Q: What does GGA-PBEsol give for tetragonal diplatinum silicide (at 2.5 GPa)?
A: The elastic stiffness c13 is 205.6 GPa, the elastic stiffness c33 is 271.8 GPa, the elastic stiffness c44 is 67.68 GPa, the Poisson's ratio νH in the Hill approximation is 0.367, the speed of sound (longitudinal, polycrystalline) is 4.699 km/s and the speed of sound (shear waves, polycrystal) is 2.153 km/s.

Q: What does GGA-PBEsol give for CuAu-ordered GaAlAs₂ [No. 115] (+0.8% uniaxial strain along [001])?
A: The elastic stiffness c13 is 50.17 GPa, the elastic stiffness c33 is 109.5 GPa, the elastic stiffness c44 is 52.20 GPa, the total energy per atom referenced to zero strain is 0.339 meV per atom, the applied uniaxial stress (σ > 0 for tension) is 0.608 GPa and the Poisson's ratio νH in the Hill approximation is 0.254.

Task: estimate the GGA-PBEsol result for ScGaAlN3 [P3m1].
Answer: elastic stiffness c13 93.64 GPa, elastic stiffness c33 506.5 GPa, elastic stiffness c44 120.5 GPa, Poisson's ratio νH in the Hill approximation 0.241, speed of sound (longitudinal, polycrystalline) 8.976 km/s and speed of sound (shear waves, polycrystal) 5.243 km/s

Task: estimate the GGA-PBEsol result for TaNbSi [P3m1].
Answer: elastic stiffness c13 153.4 GPa, elastic stiffness c33 269.9 GPa, elastic stiffness c44 82.97 GPa, free-carrier plasma energy averaged over all directions 5.000 eV, unscreened plasma energy in the basal plane 5.296 eV and c-axis Drude plasma frequency 4.347 eV